DFT results

Q: What does LDA give for C-doped antipolar Pbca Hf0.5Zr0.5O2 (1.56% of anion sites) with charge-compensating vacancies on 1.56% of the O sites (zero pressure, one Hf16Zr16CO62 SQS) (remark: not checked against measurements)?
A: The short lattice constant of the pseudocubic cell is 4.975 Å, the middle pseudocubic lattice parameter is 5.038 Å and the longest pseudocubic lattice constant is 5.194 Å.